Compound  System  Method  Remark  Removal energy at the easiest site found, with any ligands taken from the surface [eV]
initially bare InP(110), after adsorbing 2.7 Cl per nm²  removal of one surface atom as PCl3(g), 1.47 nm² cell  rev-vdW-DF2//r2SCAN+rVV10  not checked against measurements; a rebuilt layer, which a real surface needn't reach; an upper bound  3.61
hexagonal La₂O₃(0001), clean at the outset, after O→F exchange of 3.3 O per nm² with 2 F per O removed  removal of one surface atom as LaF3(g), in-plane supercell area: 1.20 nm2  rev-vdW-DF2//r2SCAN+rVV10  not checked against measurements; a rebuilt layer, which a real surface needn't reach; an upper bound  7.04
fluorinated TiO₂ anatase (001) carrying 4.7 atop F per square nanometre, after each of 2.3 O per square nanometre was replaced by 2 F  removal of one surface atom as TiF4(g), in-plane supercell area: 1.28 nm2  r2SCAN+rVV10  not checked against measurements; a rebuilt layer, which a real surface needn't reach; an upper bound  4.98
initially bare GaAs(110), after adsorbing 17.7 O per nm²  removal of one surface atom as GaO(g), 1.35 nm² cell  rev-vdW-DF2//r2SCAN+rVV10  not checked against measurements; a rebuilt layer, which a real surface needn't reach; an upper bound  5.63
restructured fluorinated (10-10)-oriented wurtzite ZnO surface with F, after exchanging 3.0 × 10¹⁴ O atoms/cm² for 2 F apiece  removal of one surface atom as ZnF2(g), in-plane supercell area: 1.34 nm2  RPBE//r2SCAN+rVV10  not checked against measurements; a rebuilt layer, which a real surface needn't reach; an upper bound  2.18
HBr-covered Cu₂O(111) (4.8 HBr/nm², initially bare)  removal of one surface atom as CuBr(g), in-plane supercell area: 1.24 nm2  RPBE//r2SCAN+rVV10  not checked against measurements; a rebuilt layer, which a real surface needn't reach; an upper bound  1.46
HF-dosed m-WO₃(001), initially clean, at an uptake of 1.8 HF nm⁻²  removal of one surface atom as WO2F2(g), in-plane supercell area: 1.08 nm2  r2SCAN+rVV10  not checked against measurements; an upper bound  4.78
initially unpassivated, dimerized germanium (100) in the buckled p(2×2) structure, after adsorbing 7.8 iodine atoms per nm²  removal of one surface atom as GeI3(g), in-plane supercell area: 1.28 nm2  r2SCAN+rVV10  not checked against measurements; a rebuilt layer, which a real surface needn't reach; an upper bound  2.06
HBr-covered GaN(10-10) (3.0 HBr/nm², initially bare)  removal of one surface atom as GaBr3(g), in-plane supercell area: 0.99 nm2  RPBE//r2SCAN+rVV10  not checked against measurements; an upper bound  6.08
initially bare Au(100), after adsorbing 8.9 F per nm²  removal of one surface atom as AuF(g), 1.34 nm² cell  RPBE//r2SCAN+rVV10  not checked against measurements; a rebuilt layer, which a real surface needn't reach; an upper bound  1.59
diamond(111), with one H on each top C atom, after replacing 18.3 H per nm² by F  removal of one surface atom as CF2(g), in-plane supercell area: 0.88 nm2  RPBE//r2SCAN+rVV10  not checked against measurements; an upper bound  6.00
initially bare Ta(110), after adsorbing 4.3 O per nm²  removal of one surface atom as TaO2(g), 0.92 nm² cell  RPBE//r2SCAN+rVV10  not checked against measurements; an upper bound  8.01
N-covered Al(100) at a coverage of 9.4 N atoms/nm², starting from the clean surface  removal of one surface atom as Al(g), in-plane supercell area: 1.27 nm2  r2SCAN+rVV10  not checked against measurements; a rebuilt layer, which a real surface needn't reach; an upper bound  4.39
oxygen-modified NiSi(010) (initially bare, 7.1 adsorbed O/nm², Pnma indexing with b as the smallest lattice constant)  removal of one surface atom as SiO(g), in-plane supercell area: 1.13 nm2  RPBE//r2SCAN+rVV10  not checked against measurements; a rebuilt layer, which a real surface needn't reach; an upper bound; the starting surface has a lower form  3.33
initially bare Si₀.₅Ge₀.₅(100)-p(2×2) with buckled dimers after adsorption of 3.3 Cl per nm²  removal of one surface atom as GeCl4(g), in-plane supercell area: 1.23 nm2  HSE06//r2SCAN+rVV10  not checked against measurements; an upper bound; one random arrangement of the alloy  6.28